Simulation summary

formula & symmetry & system & method & remark & result \\
\hline
Sc4Sb3Se & Cmmm & Sn substituting for Sb (site 1 of 2), 1 in 12 & LDA & doubtful: it includes the strain energy of another functional's geometry & substitution energy 0.9 eV \\
NbZnGa & P4/nmm & (001) surface, 13.6 Å film & r2SCAN & - & surface energy 2.1 J/m2 \\
triclinic Cu2 Sc1 Zn10 & P-1, No. 2 & neutral Cu-site vacancy (V(Cu)), 26-atom simulation cell & HISS & - & density of states within about 0.4 eV of the Fermi level 0.299 states/eV per atom \\
tetragonal In1 Ni2 Np2 & P4/mbm, No. 127 & - & r2SCAN & not the ground state & density of states within about 0.4 eV of the Fermi level 1.218 states/eV per atom; spin polarisation near the Fermi level 49.07 %; largest spin moment on one atom 3.582 μB \\
trigonal Co1 Fe2 O9 Sr3 & P-3m1, No. 164 & Ta substituting for Sr (Ta(Sr)) (site 1 of 2), 1 in every 9 substituted & r2SCAN & doubtful & density of states within about 0.4 eV of the Fermi level 0.256 states/eV per atom \\
trigonal ordered Zr0.5Ti0.5SnSe4 & P3m1, No. 156 & Bi substituting for Sn (Bi(Sn)) (site 2 of 2), 1 in every 6 substituted & HSE06+D3(BJ) & doubtful: it includes the strain energy of another functional's geometry & substitution energy 1.4 eV \\
tetragonal Au1 In4 Pd1(101) & P4/mmm, No. 123 & 7.4 Å thick film & r2SCAN & - & surface energy 0.7 J/m2 \\
InGaSSe & Cm & sheet, 2 layers & r²SCAN+D3(BJ) & - & mean distance to the nearest neighbour 2.424 Å; height between the outermost atoms 7.998 Å; mean spacing of the layers 4.913 Å \\